First-principles data

With r²SCAN+rVV10, we obtain for the band of the Si-O stretch of OH bonded to Hf and Si (one mode per cell) at the reacting site before the step O-HfCl3* + NH3 → O-HfCl2(NH2)* + HCl (earlier: HfCl4 binds at O-H and loses Cl as HCl) on (101)-oriented alpha-cristobalite SiO2 with 4.9 Q3 Si-OH surface sites per nm² (simulation cell of 1.6 nm²) (remark: such values missed their lab check in r2SCAN+rVV10; less sure, as it couples to atoms that were held) a harmonic normal-mode frequency of 830 1/cm and a ν̃_harm with H replaced by ²H of 808 1/cm.